When Ni3Co3FePt [P4mm] is calculated with PBEsol, the crystal density is 11.23 g/cm³, the nearest-neighbor distance averaged over all atoms is 2.476 Å, the a-axis lattice constant is 3.555 Å, the unit-cell edge length c is 7.062 Å and the avg. NN distance at the Pt site (12 neighbors) is 2.535 Å.

We ran MS2 on ordered Ga0.5Al0.5N [P3m1] (+2% uniaxial strain along [0001], other dimensions held) and found that its directional harmonic mean hole mass ⟨1/mh*⟩⁻¹ is 0.559 mₑ, its E_strained − E_unstrained is 5.147 meV per atom and its uniaxial normal stress (compression negative) is 7.572 GPa.

We ran r²SCAN on TaTe4 [P4/mcc] and found that its VRH shear modulus G is 23.81 GPa, its Young's modulus (Voigt–Reuss–Hill average) is 59.22 GPa, its elastic stiffness c11 is 84.62 GPa, its elastic stiffness c12 is 18.57 GPa, its elastic stiffness c13 is 9.92 GPa and its elastic stiffness c33 is 100.5 GPa.

When ordered Hf0.75Zr0.25C [Pm-3m] is calculated with PBEsol, the N(E) within ~0.2 eV of EF is 0.130 states/eV per atom, the VRH shear modulus G is 187.2 GPa, the Young's modulus (Voigt–Reuss–Hill average) is 449.6 GPa, the elastic stiffness c11 is 536.8 GPa, the elastic stiffness c12 is 107.8 GPa and the elastic stiffness c44 is 170.8 GPa.